Simulation summary

bilayer GeBi2Te4
functional: r2SCAN+rVV10
k_n: 31.3 GPa/nm
shear stiffness: 13.9 GPa/nm
z_min(upper-layer nuclei) − z_max(lower-layer nuclei): 3.01 Å

bilayer Cu2WS4
functional: r2SCAN+rVV10
k_n: 53.9 GPa/nm
shear stiffness: 24.4 GPa/nm
z_min(upper-layer nuclei) − z_max(lower-layer nuclei): 2.50 Å

bilayer ScPS4
functional: r2SCAN+rVV10
k_n: 42.0 GPa/nm
shear stiffness: 13.4 GPa/nm
z_min(upper-layer nuclei) − z_max(lower-layer nuclei): 1.79 Å

bilayer ZrNCl
functional: r2SCAN+rVV10
remark: this method failed a lab check: normal stiffness
k_n: 48.8 GPa/nm

bilayer WFeCl5
functional: r2SCAN+rVV10
remark: this method failed a lab check: normal stiffness
k_n: 51.7 GPa/nm

bilayer LaI3
functional: r2SCAN+rVV10
remark: this method failed a lab check: normal stiffness
k_n: 34.9 GPa/nm

bilayer InGeTe3
functional: r2SCAN+rVV10
k_n: 39.0 GPa/nm
shear stiffness: 12.2 GPa/nm
z_min(upper-layer nuclei) − z_max(lower-layer nuclei): 3.43 Å

bilayer MoCu2Se4
functional: r2SCAN+rVV10
k_n: 56.4 GPa/nm
shear stiffness: 22.9 GPa/nm
z_min(upper-layer nuclei) − z_max(lower-layer nuclei): 2.57 Å

bilayer HfTiTe4
functional: r2SCAN+rVV10
k_n: 54.6 GPa/nm
shear stiffness: 21.3 GPa/nm
z_min(upper-layer nuclei) − z_max(lower-layer nuclei): 3.22 Å

bilayer TiTeS
functional: r2SCAN+rVV10
k_n: 58.4 GPa/nm
shear stiffness: 17.0 GPa/nm
z_min(upper-layer nuclei) − z_max(lower-layer nuclei): 3.25 Å

bilayer ScAgP2Se6
functional: r2SCAN+rVV10
k_n: 42.2 GPa/nm
shear stiffness: 15.8 GPa/nm
z_min(upper-layer nuclei) − z_max(lower-layer nuclei): 3.22 Å

bilayer CrI3
functional: r2SCAN+rVV10
remark: this method failed a lab check: normal stiffness
k_n: 37.8 GPa/nm

bilayer Ni2SbTe2
functional: r2SCAN+rVV10
k_n: 45.4 GPa/nm
shear stiffness: 29.2 GPa/nm
z_min(upper-layer nuclei) − z_max(lower-layer nuclei): 2.97 Å

bilayer Li2TeO3
functional: r2SCAN+rVV10
remark: this method failed a lab check: normal stiffness
k_n: 48.5 GPa/nm

bilayer Ta2S
functional: r2SCAN+rVV10
k_n: 95.3 GPa/nm
shear stiffness: 63.0 GPa/nm
z_min(upper-layer nuclei) − z_max(lower-layer nuclei): 2.37 Å

bilayer NaI(H2O)2
functional: r2SCAN+rVV10
remark: this method failed a lab check: normal stiffness
k_n: 54.5 GPa/nm

bilayer GaTe
functional: r2SCAN+rVV10
k_n: 29.1 GPa/nm
shear stiffness: 15.5 GPa/nm
z_min(upper-layer nuclei) − z_max(lower-layer nuclei): 2.24 Å

bilayer Co(OH)2
functional: r2SCAN+rVV10
remark: this method failed a lab check: normal stiffness
k_n: 176 GPa/nm

bilayer CaMgP2Se6
functional: r2SCAN+rVV10
k_n: 40.3 GPa/nm
shear stiffness: 12.3 GPa/nm
z_min(upper-layer nuclei) − z_max(lower-layer nuclei): 3.30 Å

bilayer PdTe2
functional: r2SCAN+rVV10
k_n: 121 GPa/nm
shear stiffness: 48.1 GPa/nm
z_min(upper-layer nuclei) − z_max(lower-layer nuclei): 2.51 Å

bilayer InSiSe3
functional: r2SCAN+rVV10
k_n: 46.3 GPa/nm
shear stiffness: 11.4 GPa/nm
z_min(upper-layer nuclei) − z_max(lower-layer nuclei): 3.26 Å

bilayer NbS2Cl2
functional: r2SCAN+rVV10
k_n: 46.8 GPa/nm
shear stiffness: 11.8 GPa/nm
z_min(upper-layer nuclei) − z_max(lower-layer nuclei): 2.19 Å

bilayer NiC4N2H8O4
functional: r2SCAN+rVV10
remark: this method failed a lab check: normal stiffness
k_n: 144 GPa/nm

bilayer SnI4O12
functional: r2SCAN+rVV10
remark: this method failed a lab check: normal stiffness
k_n: 133 GPa/nm